First-principles data

We ran BEEF-vdW on the Au-In-Sn compound Au₂In₆Sn [P3̄m1, #164] (remark: doubtful) and found that its average DOS within approximately ±0.4 eV of the Fermi level is 0.334 states/eV per atom. When MoTiSe₂Te₂ [P3m1, #156] is calculated with optB88-vdW, the average DOS within approximately ±0.4 eV of the Fermi level is 0.384 states/eV per atom.